Simulation summary

Calculations on layered hexagonal (held flat) ZnO with Na on 16.7% of the cation sites and Y on 16.7% of the cation sites (stress-free, one quasi-random Zn32Na8Y8O48 cell) with r²SCAN+rVV10 (remark: the same calculation in HSE06 missed its lab check) yield a calculated band gap (counting any defect levels) of 1.74 eV.
With rev-vdW-DF2, we obtain for the band of the Si-O stretch of O bonded to Hf and Si (mixed with the Hf-O stretch of O bonded to Hf and Si; bend of OH bonded to Si; one mode per cell) at the reacting site after the step Si-O-H* + HfCl4 → Si-O-HfCl3* + HCl (earlier: SiCl4 binds at O-H and loses Cl as HCl, then H2O replaces the grafted group's Cl with OH, releasing HCl (three times)) on alpha-cristobalite SiO2 (101) surface carrying 4.9 × 10¹⁴ single silanols/cm² (slab model with a cell area of 1.6 nm²) (remark: such values missed their lab check in r2SCAN+rVV10; the product may have lower forms) a harmonic wavenumber of 1005 cm-1.